DFT results

a learned potential predicts that amorphous Ge–Sb–Se–S (15 at.% Ge, 7 at.% Sb, 16.4 at.% Se and 61.6 at.% S) has a density of 2.933 g/cm³, a number density (ρ_N) of 33.90 atoms/nm³ and a mean coordination number ⟨r⟩ of 2.396.
r²SCAN with HSE06's shift predicts that amorphous B56Al44 oxynitride with 39% N (remark: a learned potential made the glass) has a calculated band gap energy by the Tauc method of 4.90 eV and a refractive index (633 nm) of 1.745.
r²SCAN predicts that amorphous Fe–Co–Si–B (37 at.% Fe, 30 at.% Co, 16 at.% Si and 17 at.% B) (remark: a learned potential made the glass) has a density of 7.154 g/cm³, a mean coordination of 12.0, a mean nearest-neighbour bond distance of 2.452 angstrom and a per-atom formation energy of -0.0851 eV atom⁻¹.
r²SCAN+rVV10 gives amorphous ZrAlScOx (Zr:Al:Sc = 68:17:15) (remark: a learned potential made the glass) a density of 4.954 g/cm³, a Young modulus of 139 GPa, a mean cation coordination number of 6.12, a mean nearest-neighbour bond distance of 2.089 angstrom and a per-atom formation energy of -3.60 eV atom⁻¹.
r²SCAN with HSE06's shift predicts that amorphous tantalum hafnium oxide (Hf/(Ta+Hf) = 0.06) (remark: a learned potential made the glass) has a calculated band gap energy by the Tauc method of 4.67 eV and a refractive index (633 nm) of 2.106.
r²SCAN with HSE06's shift predicts that amorphous Ge–Te–Se (33 at.% Ge, 17 at.% Te and 50 at.% Se) (remark: a learned potential made the glass) has a refractive index (1550 nm) of 2.819.
r²SCAN gives amorphous Co–Zr–W (80 at.% Co, 13 at.% Zr and 7 at.% W) (remark: a learned potential made the glass) a density of 9.452 g/cm³, a mean coordination of 12.5, a mean nearest-neighbour bond distance of 2.626 angstrom and a per-atom formation energy of 0.0499 eV atom⁻¹.
r²SCAN+rVV10 predicts that amorphous SiMgZrOx (Si:Mg:Zr = 58:37:5) (remark: a learned potential made the glass) has a density of 2.807 g/cm³, a Young modulus of 88.9 GPa, a mean cation coordination number of 4.41, a mean nearest-neighbour bond distance of 1.824 angstrom and a per-atom formation energy of -3.02 eV atom⁻¹.
r²SCAN+rVV10 gives amorphous ZnSnInGaOx (Zn:Sn:In:Ga = 33:26:21:20) (remark: a learned potential made the glass) a density of 6.084 g/cm³, a Young modulus of 105 GPa, a mean cation coordination number of 5.10, a mean nearest-neighbour bond distance of 2.039 angstrom and a per-atom formation energy of -1.76 eV atom⁻¹.
r²SCAN predicts that amorphous Hf58Ti25Y17 oxide (remark: a learned potential made the glass) has a dielectric constant κ (static) of 20.9.
r²SCAN+rVV10 predicts that amorphous Ta56Si35Hf9 oxide (remark: a learned potential made the glass) has a density of 5.639 g/cm³, a Young modulus of 77.7 GPa, a mean cation coordination number of 4.95, a mean nearest-neighbour bond distance of 1.856 angstrom and a per-atom formation energy of -3.04 eV atom⁻¹.
r²SCAN predicts that amorphous NbPbOx (Nb:Pb = 50:50) (remark: a learned potential made the glass) has a dielectric constant κ (static) of 26.9.